Calculated properties

CoGaGe [P4/nmm]; r²SCAN; heat of formation -0.14 eV atom⁻¹
tetragonal O5PV2 [I4_1/amd, #141]; r2SCAN+U; heat of formation -2.52 eV atom⁻¹